Relaxed structures from a DFT study of Hf on Al's site in AlN (P63mc)

They can include metastable forms and reference structures, such as a clean host or a free molecule. Learned potentials proposed many of the starting structures, and made any amorphous part.

A periodic cell (Al79HfN80, charge -1, net moment 2 μB), relaxed in HSE06:
160
Lattice="-12.4285 0 0 6.2142 -5.3817 9.9579 -1.5536 13.4542 0" pbc="T T T"
Al -9.341 1.723 0.003
Al -12.47 1.821 0.004
Al -6.132 1.885 0.014
Al -10.879 4.473 0.001
Al -4.635 4.519 0.005
Al -1.563 4.487 0.002
Al -12.447 7.135 0.005
Al -6.206 7.158 0
Al -3.099 7.191 -0.001
Al -10.908 9.744 0.013
Al -12.367 12.611 0.002
Al -3.088 12.566 0.002
N -10.898 -0.898 1.925
N -4.658 -0.895 1.897
N -1.559 -0.891 1.903
N -9.333 1.818 1.927
N -6.204 1.807 1.912
N -3.11 1.795 1.902
N -0.013 1.802 1.909
N -10.882 4.489 1.905
N -7.767 4.484 1.898
N -4.653 4.494 1.909
N -1.557 4.487 1.906
N -9.322 7.17 1.898
N -6.209 7.169 1.903
N -3.104 7.178 1.903
N -0.006 7.164 1.908
N -10.879 9.848 1.909
N -7.767 9.858 1.896
N -4.658 9.866 1.9
N -1.556 9.865 1.905
N -7.767 -0.897 1.97
Al -10.876 0.898 2.486
Al -7.783 0.905 2.49
Al -4.663 0.895 2.493
Al -1.557 0.898 2.495
Al -9.325 3.596 2.492
Al -6.215 3.597 2.493
Al -3.107 3.585 2.49
Al -0.001 3.59 2.493
Al -10.875 6.277 2.49
Al -7.768 6.274 2.482
Al -4.653 6.285 2.501
Al -1.559 6.277 2.501
Al -9.32 8.966 2.49
Al -6.214 8.968 2.48
Al -3.106 8.969 2.494
Al -0.005 8.964 2.49
Al -10.888 11.668 2.488
Al -7.768 11.659 2.482
Al -4.661 11.665 2.483
Al -1.562 11.664 2.487
N -9.33 -1.802 4.394
N -6.207 -1.798 4.39
N -3.109 -1.788 4.379
N -0.009 -1.791 4.388
N -7.768 0.908 4.397
N -4.661 0.896 4.392
N -1.556 0.896 4.396
N 1.551 0.901 4.394
N -9.321 3.6 4.398
N -6.218 3.592 4.388
N -3.105 3.581 4.384
N 0.003 3.588 4.392
N -7.77 6.277 4.377
N -4.652 6.283 4.404
N -1.556 6.277 4.403
N 1.557 6.279 4.388
N -9.321 8.966 4.388
N -6.217 8.97 4.371
N -3.108 8.962 4.4
N 0 8.966 4.383
Al -7.769 -0.898 4.957
Al -4.662 -0.9 4.982
Al -1.558 -0.901 4.984
Al 1.55 -0.897 4.972
Al -9.322 1.801 4.974
Al -6.215 1.795 4.978
Al -3.109 1.789 4.983
Al 0 1.792 4.98
Al -7.766 4.491 4.985
Al -4.66 4.476 4.97
Al -1.554 4.474 4.976
Al 1.554 4.488 4.984
Al -9.317 7.175 4.98
Al -6.223 7.181 4.964
Al -3.102 7.175 5.016
Al 0.007 7.178 4.974
Al -7.767 9.867 4.977
Al -4.671 9.873 4.962
Al -1.548 9.872 4.968
Al 1.553 9.864 4.977
N -3.128 -3.564 6.841
N 0.017 -3.574 6.848
N -4.663 4.461 6.849
N -6.242 7.182 6.842
N -6.217 -3.586 6.866
N 3.109 -3.588 6.876
N -7.77 -0.898 6.867
N -4.664 -0.896 6.88
N -1.556 -0.902 6.885
N 1.559 -0.891 6.873
N -6.215 1.787 6.876
N -3.108 1.785 6.882
N 0.002 1.786 6.88
N 3.109 1.8 6.878
N -7.763 4.489 6.886
N -1.549 4.458 6.866
N 1.554 4.485 6.884
N -9.317 7.176 6.877
N -3.084 7.164 6.948
N 0.022 7.181 6.864
Al -4.72 6.268 7.442
Al -3.129 9.03 7.44
Al -6.218 -1.798 7.463
Al -3.115 -1.796 7.486
Al 0.008 -1.789 7.469
Al 3.109 -1.794 7.46
Al -7.77 0.892 7.46
Al -4.664 0.892 7.471
Al -1.553 0.89 7.471
Al 1.56 0.898 7.465
Al -6.214 3.579 7.473
Al -3.112 3.584 7.466
Al 0.006 3.577 7.473
Al 3.113 3.592 7.472
Al -1.501 6.247 7.451
Al -7.764 6.287 7.488
Al 1.566 6.282 7.474
Al -6.203 8.965 7.477
Al -0.002 8.973 7.463
Al 3.112 8.972 7.467
N -4.759 -4.425 9.346
N -1.441 -4.189 9.285
N -4.85 6.028 9.285
N -1.416 6.196 9.32
N 1.572 -4.483 9.367
N 4.643 -4.478 9.367
N -6.235 -1.772 9.368
N -3.126 -1.799 9.38
N 3.107 -1.792 9.368
N 0.045 -1.725 9.368
N -4.665 0.887 9.372
N -1.548 0.884 9.371
N 1.572 0.914 9.366
N 4.644 0.884 9.364
N -6.252 3.514 9.371
N -3.095 3.555 9.368
N 0.021 3.557 9.37
N 3.115 3.597 9.37
N -7.761 6.299 9.382
N 1.587 6.28 9.37
Hf -3.269 7.273 9.743
Al 3.11 -3.586 9.957
Al -1.559 -0.919 9.951
Al -3.101 1.77 9.955
Al -1.53 4.457 9.954
Al 1.56 4.487 9.954
Al 4.673 4.501 9.955
Al 0.032 7.167 9.955

A periodic cell (Al79HfN80, net moment 1 μB), relaxed in HSE06:
160
Lattice="-12.4285 0 0 6.2142 -5.3817 9.9579 -1.5536 13.4542 0" pbc="T T T"
Al -12.428 1.796 0.001
Al -9.32 1.794 0.003
Al -6.214 1.792 0.002
Al -3.11 1.791 0.002
Al -10.869 4.476 0.001
Al -7.767 4.483 0.001
Al -4.663 4.482 0.002
Al -1.559 4.477 0.001
Al -9.328 12.561 0.019
Al -6.215 12.557 0.002
Al -3.1 12.562 0.018
N -10.688 9.929 1.78
N -1.74 9.93 1.781
N -7.78 -0.89 1.917
N -4.662 -0.896 1.902
N -1.54 -0.889 1.915
N -10.874 -0.847 1.858
N -9.313 1.797 1.903
N -6.213 1.794 1.904
N -3.113 1.786 1.903
N -0.003 1.8 1.899
N -10.859 4.457 1.9
N -7.764 4.483 1.903
N -4.663 4.481 1.903
N -1.57 4.457 1.9
N 0 7.043 1.877
N -9.319 7.17 1.898
N -6.214 7.173 1.903
N -3.109 7.17 1.899
N -7.735 9.869 1.892
N -4.693 9.87 1.892
Hf 0 9.098 2.405
Al -10.874 0.914 2.481
Al -7.766 0.895 2.495
Al -4.664 0.893 2.491
Al -1.552 0.897 2.49
Al -9.309 3.578 2.494
Al -6.214 3.584 2.492
Al -3.118 3.573 2.491
Al -0.001 3.585 2.486
Al -10.859 6.236 2.492
Al -1.57 6.236 2.492
Al -7.764 6.272 2.489
Al -4.664 6.27 2.489
Al -9.255 8.966 2.478
Al -6.214 8.969 2.491
Al -3.174 8.967 2.478
Al -10.922 11.665 2.523
Al -7.776 11.665 2.486
Al -4.653 11.667 2.486
Al -1.507 11.666 2.522
N -9.305 -1.774 4.43
N -6.213 -1.793 4.389
N -3.109 -1.791 4.389
N -0.016 -1.774 4.429
N -7.761 0.905 4.398
N -4.665 0.898 4.394
N -1.556 0.905 4.391
N 1.553 0.897 4.385
N -9.316 3.586 4.396
N -6.213 3.592 4.395
N -3.113 3.587 4.395
N 0 3.587 4.387
N -7.77 6.28 4.391
N -4.658 6.281 4.39
N -1.556 6.27 4.388
N 1.555 6.27 4.389
N -9.328 8.977 4.378
N -6.215 8.973 4.389
N -3.101 8.978 4.378
N -0.001 8.939 4.5
Al -7.755 -0.887 4.989
Al -4.661 -0.899 4.976
Al -1.565 -0.885 4.989
Al 1.553 -0.895 4.993
Al -9.322 1.788 4.974
Al -6.212 1.8 4.985
Al -3.109 1.791 4.974
Al 0 1.792 4.976
Al -7.766 4.485 4.983
Al -4.663 4.487 4.982
Al -1.555 4.478 4.975
Al 1.554 4.478 4.976
Al 0 7.138 5.013
Al -9.328 7.181 4.973
Al -6.214 7.181 4.97
Al -3.101 7.181 4.972
Al -7.769 9.872 4.978
Al -4.659 9.873 4.977
Al -1.56 9.888 5.012
Al 1.559 9.887 5.011
N -6.218 -3.586 6.876
N -3.103 -3.586 6.875
N -0.007 -3.585 6.902
N 3.114 -3.585 6.901
N -7.76 -0.894 6.89
N -4.661 -0.901 6.877
N -1.559 -0.893 6.89
N 1.553 -0.896 6.892
N -6.212 1.8 6.894
N -3.106 1.788 6.871
N 0 1.793 6.877
N 3.104 1.786 6.871
N -7.766 4.484 6.892
N -4.662 4.485 6.891
N -1.55 4.486 6.87
N 1.55 4.486 6.871
N -9.328 7.182 6.869
N -6.214 7.185 6.863
N -3.1 7.182 6.868
N 0 7.159 6.905
Al -3.094 3.579 7.443
Al 3.094 3.579 7.443
Al -7.77 6.296 7.445
Al -4.659 6.296 7.445
Al -6.213 -1.793 7.472
Al -3.107 -1.794 7.471
Al -0.004 -1.789 7.476
Al 3.109 -1.789 7.475
Al -7.772 0.895 7.465
Al -4.655 0.891 7.461
Al -1.553 0.898 7.47
Al 1.551 0.896 7.471
Al -6.213 3.589 7.483
Al 0 3.587 7.462
Al -1.559 6.275 7.478
Al 1.559 6.275 7.478
Al -6.214 8.979 7.458
Al -3.11 8.969 7.479
Al -0.001 8.966 7.468
Al 3.109 8.97 7.479
N -3.078 3.573 9.33
N 3.078 3.573 9.33
N -7.769 6.303 9.332
N -4.659 6.303 9.332
N -4.66 -4.467 9.351
N -1.555 -4.485 9.375
N 1.552 -4.487 9.37
N 4.662 -4.483 9.375
N -6.214 -1.791 9.372
N -3.104 -1.795 9.369
N -0.001 -1.794 9.375
N 3.104 -1.796 9.373
N -4.651 0.889 9.36
N -1.551 0.895 9.371
N 1.55 0.894 9.371
N 4.65 0.891 9.363
N -6.214 3.593 9.428
N 0 3.584 9.359
N -1.561 6.278 9.377
N 1.56 6.279 9.377
Al -6.214 1.751 9.938
Al -3.102 1.791 9.95
Al -4.6 4.512 9.87
Al 4.6 4.513 9.87
Al -6.214 7.194 9.935
Al 0 1.794 9.957
Al 3.101 1.792 9.951
Al -1.544 4.483 9.952
Al 1.544 4.484 9.952

A periodic cell (Al79HfN80, charge +1), relaxed in HSE06:
160
Lattice="-12.4285 0 0 6.2142 -5.3817 9.9579 -1.5536 13.4542 0" pbc="T T T"
Al -6.209 1.796 0.001
Al -3.113 1.799 0
Al -12.463 1.859 0.002
Al -9.287 1.858 0.003
Al -7.754 4.499 0.007
Al -4.663 4.482 0.007
Al -1.565 4.502 0.002
Al -12.43 7.172 -0.001
Al -9.309 7.16 0.006
Al -6.211 7.174 0.008
Al -3.122 7.16 0.007
Al -10.84 9.805 0.001
Al -1.59 9.805 0.002
Al -7.757 9.858 0.002
Al -4.671 9.86 0.004
Al -9.256 12.556 0.003
Al -6.214 12.559 0.003
Al -3.173 12.558 0.003
N -7.768 -0.899 1.897
N -4.66 -0.895 1.901
N -1.553 -0.898 1.897
N -9.322 1.796 1.897
N -6.215 1.791 1.899
N -3.105 1.792 1.898
N 0.001 1.797 1.896
N -10.876 4.485 1.898
N -7.765 4.487 1.909
N -4.661 4.484 1.909
N -1.554 4.486 1.9
N -9.317 7.171 1.908
N -6.213 7.175 1.913
N -3.111 7.172 1.909
N 0 7.179 1.898
N -10.873 9.866 1.896
N -7.765 9.866 1.906
N -4.663 9.867 1.907
N -1.555 9.866 1.896
N -10.875 -0.897 1.964
Al -10.876 0.935 2.526
Al -7.765 0.9 2.493
Al -4.66 0.899 2.491
Al -1.556 0.9 2.493
Al -9.322 3.597 2.492
Al -6.213 3.585 2.49
Al -3.105 3.587 2.489
Al -0.002 3.598 2.494
Al -10.877 6.278 2.488
Al -7.763 6.279 2.502
Al -4.664 6.276 2.502
Al -1.553 6.279 2.489
Al -9.316 8.964 2.491
Al -6.214 8.966 2.5
Al -3.112 8.964 2.492
Al 0 8.967 2.492
Al -10.844 11.642 2.526
Al -1.584 11.642 2.526
Al -7.761 11.66 2.494
Al -4.667 11.661 2.494
N -9.318 -1.795 4.405
N -6.215 -1.787 4.389
N -3.106 -1.788 4.389
N -0.004 -1.796 4.404
N -7.771 0.898 4.389
N -4.66 0.898 4.39
N -1.55 0.897 4.388
N 1.552 0.902 4.404
N -9.326 3.586 4.388
N -6.215 3.582 4.388
N -3.103 3.585 4.387
N 0 3.587 4.39
N -7.765 6.281 4.414
N -4.664 6.279 4.414
N -1.551 6.278 4.387
N 1.55 6.277 4.386
N -9.326 8.973 4.387
N -6.214 8.968 4.413
N -3.103 8.973 4.388
N 0 8.973 4.39
Al -7.766 -0.891 4.988
Al -4.66 -0.893 4.979
Al -1.555 -0.891 4.988
Al 1.553 -0.896 4.987
Al -9.32 1.796 4.988
Al -6.214 1.79 4.979
Al -3.105 1.791 4.978
Al -0.004 1.798 4.99
Al -7.769 4.472 4.969
Al -4.658 4.47 4.968
Al -1.553 4.484 4.977
Al 1.551 4.484 4.978
Al -9.333 7.179 4.968
Al -6.214 7.176 4.999
Al -3.096 7.179 4.968
Al 0 7.176 4.975
Al -7.778 9.875 4.97
Al -4.651 9.876 4.97
Al -1.552 9.863 4.989
Al 1.551 9.864 4.989
N -6.229 -3.573 6.867
N -3.092 -3.573 6.868
N 0.002 -3.587 6.886
N 3.105 -3.586 6.885
N -7.773 -0.891 6.882
N -4.66 -0.896 6.88
N -1.548 -0.892 6.882
N 1.553 -0.898 6.883
N -6.215 1.79 6.881
N -3.103 1.786 6.877
N 0.001 1.794 6.884
N 3.103 1.789 6.882
N -7.773 4.464 6.868
N -4.656 4.464 6.867
N -1.552 4.483 6.879
N 1.552 4.484 6.879
N -9.338 7.183 6.866
N -3.09 7.182 6.866
N 0 7.179 6.873
N -6.214 7.177 6.957
Al -7.817 6.25 7.409
Al -4.612 6.249 7.409
Al -6.214 9.029 7.41
Al -6.22 -1.777 7.465
Al -3.1 -1.777 7.466
Al 0.001 -1.792 7.473
Al 3.105 -1.791 7.472
Al -7.771 0.9 7.472
Al -4.658 0.899 7.468
Al -1.549 0.898 7.474
Al 1.55 0.894 7.473
Al -6.214 3.58 7.46
Al -3.096 3.574 7.464
Al 0.001 3.585 7.471
Al 3.096 3.576 7.467
Al -1.542 6.275 7.462
Al 1.542 6.276 7.462
Al -3.102 8.972 7.462
Al 0 8.969 7.47
Al 3.102 8.974 7.462
N -4.661 -4.334 9.319
N -7.894 6.205 9.319
N -4.535 6.205 9.319
N -1.56 -4.488 9.369
N 1.554 -4.486 9.37
N 4.666 -4.486 9.369
N -6.226 -1.758 9.364
N -3.095 -1.758 9.367
N 0 -1.796 9.374
N 3.106 -1.792 9.372
N -4.659 0.907 9.369
N -1.543 0.898 9.373
N 1.547 0.888 9.374
N 4.655 0.908 9.372
N -6.215 3.596 9.367
N -3.084 3.562 9.367
N 0.001 3.581 9.372
N 3.083 3.562 9.369
N -1.529 6.27 9.364
N 1.529 6.271 9.364
Hf -6.215 7.178 9.879
Al -4.661 -0.882 9.957

A periodic cell (Al79HfN80, charge +1), relaxed in HSE06:
160
Lattice="-12.4285 0 0 6.2142 -5.3817 9.9579 -1.5536 13.4542 0" pbc="T T T"
Al -9.317 1.794 0
Al -6.212 1.8 0.003
Al -3.113 1.796 0.001
Al -7.766 4.483 0.001
Al -4.663 4.486 0.003
Al -6.215 12.562 0
N 0.001 7.026 1.848
N -10.748 9.941 1.848
N -1.679 9.941 1.848
N -10.874 -0.905 1.896
N -7.745 -0.87 1.897
N -4.662 -0.889 1.899
N -1.575 -0.871 1.894
N -9.315 1.785 1.902
N -6.209 1.806 1.903
N -3.117 1.795 1.901
N 0 1.785 1.897
N -10.862 4.449 1.895
N -1.566 4.45 1.896
N -7.767 4.484 1.903
N -4.661 4.489 1.904
N -9.326 7.177 1.899
N -6.214 7.176 1.901
N -3.102 7.179 1.899
N -7.743 9.874 1.892
N -4.686 9.875 1.892
Hf 0 8.969 2.407
Al -10.874 0.901 2.486
Al -7.753 0.913 2.494
Al -4.665 0.9 2.493
Al -1.565 0.913 2.489
Al -9.309 3.572 2.493
Al -6.212 3.593 2.496
Al -3.122 3.576 2.494
Al 0.001 3.573 2.486
Al -10.84 6.215 2.488
Al -1.588 6.216 2.488
Al -7.762 6.273 2.49
Al -4.666 6.276 2.491
Al -9.255 8.97 2.489
Al -6.214 8.969 2.49
Al -3.173 8.971 2.489
Al -10.839 11.723 2.49
Al -7.758 11.667 2.487
Al -4.67 11.67 2.486
Al -1.589 11.723 2.49
N -9.32 -1.792 4.384
N -6.214 -1.795 4.386
N -3.107 -1.793 4.386
N -0.002 -1.792 4.384
N -7.763 0.901 4.396
N -4.664 0.899 4.396
N -1.555 0.9 4.387
N 1.553 0.895 4.385
N -9.317 3.587 4.395
N -6.214 3.591 4.4
N -3.112 3.589 4.396
N 0 3.587 4.385
N -7.77 6.278 4.392
N -4.659 6.28 4.393
N -1.552 6.277 4.383
N 1.552 6.277 4.382
N -9.321 8.972 4.384
N -6.214 8.97 4.388
N -3.107 8.973 4.384
N 0 8.971 4.45
Al -7.76 -0.893 4.98
Al -4.661 -0.898 4.976
Al -1.56 -0.89 4.981
Al 1.553 -0.893 4.981
Al -9.322 1.791 4.977
Al -6.212 1.799 4.989
Al -3.108 1.793 4.978
Al 0 1.792 4.977
Al -7.766 4.484 4.987
Al -4.663 4.485 4.988
Al -1.554 4.477 4.978
Al 1.554 4.476 4.978
Al 0 7.14 5.012
Al -9.321 7.175 4.978
Al -6.214 7.178 4.976
Al -3.107 7.176 4.979
Al -7.761 9.87 4.982
Al -4.667 9.871 4.981
Al -1.585 9.887 5.013
Al 1.584 9.886 5.013
N -6.215 -3.589 6.878
N -3.105 -3.589 6.877
N -0.003 -3.583 6.891
N 3.11 -3.585 6.89
N -7.769 -0.902 6.876
N -4.66 -0.903 6.875
N -1.552 -0.897 6.878
N 1.553 -0.899 6.877
N -6.214 1.797 6.901
N -3.103 1.791 6.875
N 0.001 1.793 6.876
N 3.103 1.79 6.874
N -7.765 4.484 6.899
N -4.663 4.485 6.9
N -1.551 4.487 6.874
N 1.551 4.487 6.874
N -9.327 7.18 6.874
N -6.214 7.181 6.873
N -3.101 7.18 6.874
N 0 7.172 6.891
Al -6.214 -1.795 7.467
Al -3.104 -1.795 7.467
Al -0.001 -1.787 7.478
Al 3.105 -1.789 7.475
Al -7.777 0.89 7.456
Al -4.65 0.888 7.456
Al -1.55 0.896 7.467
Al 1.55 0.895 7.467
Al -6.214 3.589 7.485
Al -3.097 3.582 7.455
Al 0 3.585 7.462
Al 3.097 3.582 7.454
Al -7.769 6.292 7.455
Al -4.659 6.293 7.455
Al -1.556 6.276 7.474
Al 1.556 6.277 7.473
Al -6.213 8.974 7.467
Al -3.11 8.972 7.475
Al -0.001 8.971 7.473
Al 3.11 8.972 7.474
N -4.659 -4.48 9.368
N -1.55 -4.478 9.369
N 1.551 -4.483 9.369
N 4.657 -4.477 9.368
N -6.215 -1.794 9.367
N -3.101 -1.798 9.366
N 0.001 -1.79 9.372
N 3.1 -1.795 9.369
N -4.646 0.882 9.355
N -1.551 0.895 9.369
N 1.551 0.896 9.368
N 4.646 0.883 9.355
N -6.214 3.589 9.444
N -3.09 3.581 9.353
N 0 3.585 9.36
N 3.09 3.582 9.353
N -7.773 6.3 9.353
N -4.655 6.3 9.354
N -1.554 6.279 9.37
N 1.553 6.28 9.369
Al -6.214 1.735 9.895
Al -3.101 1.789 9.947
Al 3.101 1.79 9.948
Al -4.611 4.515 9.896
Al -1.542 4.486 9.95
Al 1.542 4.487 9.95
Al 4.611 4.515 9.895
Al -6.214 7.184 9.947
Al -6.215 -3.588 9.956
Al -4.653 -0.913 9.95
Al 4.654 -0.912 9.953
Al 0 1.793 9.955
Al -3.097 7.19 9.955
Al 3.098 7.189 9.953

A periodic cell (Al79HfN80, net moment 1 μB), relaxed in HSE06:
160
Lattice="-12.4285 0 0 6.2142 -5.3817 9.9579 -1.5536 13.4542 0" pbc="T T T"
Al -9.349 1.756 0.032
Al -10.879 4.48 0.002
Al -4.646 4.502 0.002
Al -1.558 4.484 0.001
Al -12.441 7.152 0.002
Al -6.206 7.158 0
Al -3.102 7.182 0
Al -7.739 9.827 0.001
Al -1.549 9.879 -0.001
Al -6.168 12.55 0.002
Al -12.399 12.601 0.031
Al -3.089 12.563 0.002
N -10.896 -0.9 1.938
N -4.653 -0.899 1.899
N -1.556 -0.893 1.901
N -9.33 1.819 1.939
N -6.222 1.792 1.888
N -3.111 1.791 1.898
N -0.002 1.795 1.897
N -10.881 4.491 1.904
N -7.77 4.486 1.897
N -4.659 4.484 1.905
N -1.555 4.485 1.904
N -9.324 7.177 1.896
N -6.21 7.167 1.902
N -3.106 7.174 1.905
N -0.004 7.173 1.904
N -10.876 9.873 1.885
N -7.762 9.858 1.898
N -4.657 9.865 1.902
N -1.556 9.866 1.905
N -7.741 -0.911 2.003
Al -10.877 0.9 2.502
Al -7.783 0.914 2.519
Al -4.665 0.895 2.487
Al -1.554 0.898 2.489
Al -9.327 3.605 2.501
Al -6.221 3.589 2.483
Al -3.105 3.583 2.484
Al 0.001 3.587 2.489
Al -10.876 6.28 2.488
Al -7.771 6.277 2.481
Al -4.656 6.277 2.494
Al -1.556 6.277 2.496
Al -9.323 8.971 2.484
Al -6.21 8.963 2.481
Al -3.105 8.966 2.492
Al 0 8.97 2.482
Al -7.735 11.642 2.517
Al -10.895 11.665 2.516
Al -4.654 11.663 2.487
Al -1.566 11.661 2.496
N -9.327 -1.799 4.407
N -6.202 -1.799 4.407
N -3.107 -1.788 4.382
N -0.007 -1.789 4.393
N -7.77 0.904 4.408
N -4.664 0.896 4.388
N -1.554 0.896 4.391
N 1.552 0.902 4.401
N -9.322 3.6 4.402
N -6.222 3.583 4.38
N -3.103 3.579 4.38
N 0.002 3.587 4.39
N -7.772 6.278 4.377
N -4.656 6.276 4.403
N -1.556 6.279 4.404
N 1.555 6.28 4.388
N -9.324 8.97 4.382
N -6.218 8.97 4.374
N -3.106 8.965 4.402
N 0.007 8.969 4.378
Al -7.766 -0.899 4.974
Al -4.656 -0.896 4.988
Al -1.557 -0.897 4.983
Al 1.549 -0.893 4.981
Al -9.325 1.803 4.985
Al -6.215 1.793 4.984
Al -3.108 1.788 4.977
Al -0.002 1.793 4.982
Al -7.768 4.49 4.982
Al -4.662 4.464 4.953
Al -1.553 4.475 4.971
Al 1.552 4.488 4.983
Al -9.32 7.176 4.976
Al -6.226 7.18 4.956
Al -3.105 7.174 4.994
Al 0.007 7.179 4.971
Al -7.771 9.863 4.976
Al -4.672 9.874 4.957
Al -1.54 9.875 4.957
Al 1.555 9.863 4.983
N -3.125 -3.576 6.844
N 0.029 -3.568 6.844
N -4.665 4.446 6.84
N -6.23 7.185 6.842
N -6.225 -3.583 6.866
N 3.11 -3.589 6.88
N -7.769 -0.897 6.876
N -4.66 -0.897 6.884
N -1.558 -0.903 6.884
N 1.559 -0.889 6.879
N -6.216 1.785 6.879
N -3.107 1.785 6.877
N 0 1.788 6.881
N 3.108 1.801 6.884
N -7.763 4.491 6.883
N -1.551 4.469 6.869
N 1.553 4.486 6.883
N -9.316 7.177 6.875
N -3.109 7.177 6.94
N 0.012 7.179 6.868
Al -4.712 6.235 7.379
Al -1.514 6.255 7.447
Al -6.227 8.977 7.447
Al -3.098 9.037 7.382
Al -6.218 -1.793 7.465
Al -3.114 -1.798 7.484
Al 0.009 -1.781 7.462
Al 3.109 -1.793 7.465
Al -7.771 0.893 7.466
Al -4.662 0.893 7.471
Al -1.554 0.892 7.47
Al 1.558 0.901 7.469
Al -6.222 3.573 7.465
Al -3.108 3.577 7.458
Al 0.006 3.578 7.47
Al 3.111 3.593 7.471
Al -7.763 6.287 7.482
Al 1.565 6.28 7.468
Al 0.005 8.972 7.461
Al 3.108 8.97 7.468
N -4.805 6.141 9.247
N -4.705 -4.458 9.328
N -1.514 -4.287 9.251
N -1.438 6.21 9.345
N 1.555 -4.487 9.365
N 4.652 -4.482 9.367
N -6.224 -1.785 9.367
N -3.122 -1.802 9.382
N 0.021 -1.752 9.363
N 3.106 -1.795 9.369
N -4.664 0.894 9.371
N -1.554 0.892 9.37
N 1.566 0.903 9.369
N 4.652 0.888 9.368
N -6.239 3.548 9.365
N -3.103 3.579 9.362
N 0.02 3.56 9.369
N 3.115 3.592 9.371
N -7.756 6.295 9.381
N 1.586 6.277 9.366
Al -6.229 -3.577 9.949
Al 0.039 -3.526 9.946
Al -4.692 4.416 9.943
Hf -3.216 7.24 9.868
Al 3.109 -3.588 9.955
Al -1.564 -0.906 9.953
Al -3.107 1.783 9.954
Al 1.562 4.483 9.955
